isolated neutral Ga–In diatomic system, lowest-energy electronic solution found, vs. two non-interacting atoms by scalar-relativistic CCSD(T) (remark: not checked against measurements) => pair interaction energy at an interatomic distance of 1.4 Å 27.82 eV, pair interaction energy at an interatomic distance of 1.5 Å 17.96 eV, pair interaction energy at an interatomic distance of 1.6 Å 11.54 eV, pair interaction energy at an interatomic distance of 1.8 Å 4.326 eV, pair interaction energy at an interatomic distance of 2 Å 1.055 eV, pair interaction energy at an interatomic distance of 2.2 Å -0.398 eV
isolated neutral Tc–Te diatomic system, lowest-energy electronic solution found, vs. two non-interacting atoms by scalar-relativistic MP2 (remark: not checked against measurements) => pair interaction energy at an interatomic distance of 0.35 Å 8631.3 eV, pair interaction energy at an interatomic distance of 0.4 Å 5940.7 eV, pair interaction energy at an interatomic distance of 0.45 Å 4279.8 eV, pair interaction energy at an interatomic distance of 0.5 Å 3185.0 eV, pair interaction energy at an interatomic distance of 0.6 Å 1826.5 eV, pair interaction energy at an interatomic distance of 0.7 Å 1051.7 eV
isolated neutral Ar–Lu diatomic system, lowest-energy electronic solution found, vs. two non-interacting atoms by scalar-relativistic r²SCAN (remark: not checked against measurements) => pair interaction energy at an interatomic distance of 0.7 Å 553.1 eV, pair interaction energy at an interatomic distance of 0.8 Å 340.3 eV, pair interaction energy at an interatomic distance of 0.9 Å 213.7 eV, pair interaction energy at an interatomic distance of 1 Å 137.8 eV, pair interaction energy at an interatomic distance of 1.1 Å 91.74 eV, pair interaction energy at an interatomic distance of 1.2 Å 62.13 eV
isolated neutral C–Au diatomic system, lowest-energy electronic solution found, vs. two non-interacting atoms by scalar-relativistic LDA (remark: not checked against measurements) => pair interaction energy at an interatomic distance of 0.2 Å 7465.4 eV, pair interaction energy at an interatomic distance of 0.25 Å 4603.3 eV, pair interaction energy at an interatomic distance of 0.3 Å 3013.1 eV, pair interaction energy at an interatomic distance of 0.35 Å 2032.4 eV, pair interaction energy at an interatomic distance of 0.4 Å 1412.4 eV, pair interaction energy at an interatomic distance of 0.45 Å 1011.6 eV
an isolated pair of neutral B and Hf atoms, lowest electronic state found, relative to the separate atoms by scalar-relativistic LDA (remark: not checked against measurements; lacks spin-orbit coupling, which matters here) => pair interaction energy at an interatomic distance of 1.3 Å 6.302 eV, pair interaction energy at an interatomic distance of 1.4 Å 2.586 eV, pair interaction energy at an interatomic distance of 1.5 Å 0.160 eV, pair interaction energy at an interatomic distance of 1.6 Å -1.409 eV, pair interaction energy at an interatomic distance of 1.8 Å -3.007 eV
isolated neutral K–Sr diatomic system, lowest-energy electronic solution found, vs. two non-interacting atoms by scalar-relativistic ωB97M-V (remark: not checked against measurements) => pair interaction energy at an interatomic distance of 1.2 Å 71.54 eV, pair interaction energy at an interatomic distance of 1.3 Å 51.09 eV, pair interaction energy at an interatomic distance of 1.4 Å 37.10 eV, pair interaction energy at an interatomic distance of 1.5 Å 27.18 eV, pair interaction energy at an interatomic distance of 1.6 Å 20.07 eV, pair interaction energy at an interatomic distance of 1.8 Å 11.34 eV
isolated neutral Ba–Au diatomic system, lowest-energy electronic solution found, vs. two non-interacting atoms by scalar-relativistic ωB97M-V (remark: not checked against measurements) => pair interaction energy at an interatomic distance of 0.9 Å 565.2 eV, pair interaction energy at an interatomic distance of 1 Å 353.7 eV, pair interaction energy at an interatomic distance of 1.1 Å 223.2 eV, pair interaction energy at an interatomic distance of 1.2 Å 142.4 eV, pair interaction energy at an interatomic distance of 1.3 Å 91.78 eV, pair interaction energy at an interatomic distance of 1.4 Å 59.57 eV
isolated neutral Mg–Ar diatomic system, lowest-energy electronic solution found, vs. two non-interacting atoms by scalar-relativistic CCSD(T) (remark: not checked against measurements) => pair interaction energy at an interatomic distance of 1.5 Å 11.04 eV, pair interaction energy at an interatomic distance of 1.6 Å 7.674 eV, pair interaction energy at an interatomic distance of 1.8 Å 3.890 eV, pair interaction energy at an interatomic distance of 2 Å 2.145 eV, pair interaction energy at an interatomic distance of 2.2 Å 1.287 eV, pair interaction energy at an interatomic distance of 2.4 Å 0.817 eV
isolated neutral N–Mo diatomic system, lowest-energy electronic solution found, vs. two non-interacting atoms by scalar-relativistic CCSD(T) (remark: not checked against measurements) => pair interaction energy at an interatomic distance of 0.7 Å 200.2 eV, pair interaction energy at an interatomic distance of 0.8 Å 111.3 eV, pair interaction energy at an interatomic distance of 0.9 Å 60.64 eV, pair interaction energy at an interatomic distance of 1 Å 31.85 eV, pair interaction energy at an interatomic distance of 1.1 Å 15.35 eV, pair interaction energy at an interatomic distance of 1.2 Å 5.729 eV
isolated neutral Br–Tl diatomic system, lowest-energy electronic solution found, vs. two non-interacting atoms by scalar-relativistic CCSD(T) (remark: not checked against measurements; lacks spin-orbit coupling, which matters here) => pair interaction energy at an interatomic distance of 1.1 Å 156.5 eV, pair interaction energy at an interatomic distance of 1.2 Å 101.1 eV, pair interaction energy at an interatomic distance of 1.3 Å 66.07 eV, pair interaction energy at an interatomic distance of 1.4 Å 43.20 eV, pair interaction energy at an interatomic distance of 1.5 Å 27.95 eV, pair interaction energy at an interatomic distance of 1.6 Å 17.61 eV
isolated neutral Ga–Ta diatomic system, lowest-energy electronic solution found, vs. two non-interacting atoms by scalar-relativistic CCSD(T) (remark: not checked against measurements; lacks spin-orbit coupling, which matters here) => pair interaction energy at an interatomic distance of 1 Å 167.8 eV, pair interaction energy at an interatomic distance of 1.1 Å 106.2 eV, pair interaction energy at an interatomic distance of 1.2 Å 68.01 eV, pair interaction energy at an interatomic distance of 1.3 Å 44.04 eV, pair interaction energy at an interatomic distance of 1.4 Å 28.54 eV, pair interaction energy at an interatomic distance of 1.5 Å 18.48 eV
isolated neutral C–S diatomic system, lowest-energy electronic solution found, vs. two non-interacting atoms by scalar-relativistic r²SCAN (remark: not checked against measurements) => pair interaction energy at an interatomic distance of 0.35 Å 702.4 eV, pair interaction energy at an interatomic distance of 0.4 Å 498.5 eV, pair interaction energy at an interatomic distance of 0.45 Å 363.4 eV, pair interaction energy at an interatomic distance of 0.5 Å 272.2 eV, pair interaction energy at an interatomic distance of 0.6 Å 164.1 eV, pair interaction energy at an interatomic distance of 0.7 Å 105.5 eV
an isolated pair of neutral Rb and Zr atoms, lowest electronic state found, relative to the separate atoms by scalar-relativistic ωB97M-V (remark: not checked against measurements) => pair interaction energy at an interatomic distance of 0.7 Å 733.9 eV, pair interaction energy at an interatomic distance of 0.8 Å 465.4 eV, pair interaction energy at an interatomic distance of 0.9 Å 305.1 eV, pair interaction energy at an interatomic distance of 1 Å 203.3 eV, pair interaction energy at an interatomic distance of 1.1 Å 137.6 eV, pair interaction energy at an interatomic distance of 1.2 Å 93.58 eV
an isolated pair of neutral N and Na atoms, lowest electronic state found, relative to the separate atoms by scalar-relativistic CCSD(T) (remark: not checked against measurements) => pair interaction energy at an interatomic distance of 1.3 Å 6.827 eV, pair interaction energy at an interatomic distance of 1.4 Å 4.766 eV, pair interaction energy at an interatomic distance of 1.5 Å 2.708 eV, pair interaction energy at an interatomic distance of 1.6 Å 1.338 eV, pair interaction energy at an interatomic distance of 1.8 Å -0.054 eV
isolated neutral Ar–W diatomic system, lowest-energy electronic solution found, vs. two non-interacting atoms by scalar-relativistic ωB97M-V (remark: not checked against measurements; lacks spin-orbit coupling, which matters here) => pair interaction energy at an interatomic distance of 2.8 Å 0.263 eV, pair interaction energy at an interatomic distance of 3 Å 0.160 eV, pair interaction energy at an interatomic distance of 3.25 Å 0.092 eV
isolated neutral Br–Ru diatomic system, lowest-energy electronic solution found, vs. two non-interacting atoms by scalar-relativistic MP2 (remark: not checked against measurements) => pair interaction energy at an interatomic distance of 1 Å 178.0 eV, pair interaction energy at an interatomic distance of 1.1 Å 110.4 eV, pair interaction energy at an interatomic distance of 1.2 Å 68.60 eV, pair interaction energy at an interatomic distance of 1.3 Å 42.19 eV, pair interaction energy at an interatomic distance of 1.4 Å 25.55 eV, pair interaction energy at an interatomic distance of 1.5 Å 15.00 eV